crystal  space group  system  method  remark  E_vac − E_CBM [eV]
(110)-oriented cubic CaSiSr surface  F-43m  5.2 Å thick  r2SCAN meta-GGA  -  2.3
triclinic Cl3MoN  P-1  isolated sheet, 1L nanosheet  r2SCAN meta-GGA  -  6.0
(010)-oriented orthorhombic GeO4Sr2 surface  Fddd  7.8 Å thick  optB86b-vdW  -  3.1
trigonal HfPtS6Sn  P312  isolated sheet, 1L nanosheet  optB88-vdW  -  5.1
monoclinic ordered HfS1.5Se0.5  Pm  isolated sheet, 4-layer-thick film  r2SCAN+D3(BJ)  -  5.2
PdZnF6  R-3  (11-20) surface, 12.5 Å film  WC  -  7.8
(11-20)-oriented trigonal Al3As2InSb2 surface  P3m1  10.6 Å thick  DFT (PBEsol)  -  4.0
(100)-oriented tetragonal Ag2KSbSe4 surface  I-42m  10.5 Å thick  HSE06 hybrid DFT  -  3.9
(100)-oriented triclinic CoLaN3 surface  P-1  8.1 Å thick  r2SCAN meta-GGA  -  2.3
In2Ga3P2Sb3  Cm  (010) surface, 4.2 Å film  HISS+SOC  -  3.5
Ga4Se3S  Pmc21  sheet, 1 layer  HSE06+D3  doubtful  3.5
(0001)-oriented trigonal F3Y surface  P-3c1  6.9 Å thick  AM05  -  1.2
CuI  -  isolated sheet  HISS  -  2.1
(100)-oriented tetragonal Hg2STe2Zn surface  I-4m2  8.7 Å thick  HSEsol  -  4.3
(010)-oriented orthorhombic Ag2Se3Sn surface  Fdd2  19.2 Å thick  MS0  -  5.0
ClSbSe  -  Br atom occupying a Cl lattice site (Br(Cl)) in a sheet, 1 in every 12 substituted  HISS+SOC  doubtful  4.5
(100)-oriented orthorhombic ClCsO2 surface  Cmcm  6.5 Å thick  r2SCAN meta-GGA  -  1.6
monoclinic Hf3S4Se4Ti  Cm  isolated sheet, 2-layer-thick film  r2SCAN+rVV10  -  5.5
(100)-oriented monoclinic GeO8Sn2Zn2 surface  C2/m  5.2 Å thick  DFT (PBEsol)  -  5.0
Ag2SnSTe2  Cmc21  (100) surface, 13.2 Å film  r2SCAN meta-GGA  -  4.5
(100)-oriented tetragonal AgCuIn2Se4 surface  I-42m  8.9 Å thick  DFT (PBEsol)  -  5.2
(010)-oriented monoclinic Al4As3InP2 surface  Cm  4.0 Å thick  r2SCAN+D3(BJ)  -  3.6
Ba2Zn2O2SeTe  P3m1  (11-20) surface, 4.2 Å film  HISS+SOC  -  1.5
monoclinic HfSe3Sn  P2_1/m  isolated sheet, 2-layer-thick film  N12-SX  -  4.5